BLYP gives Al2PbZrO6 (R3) a hole eff. mass (directional harmonic avg.) of 1.467 mₑ.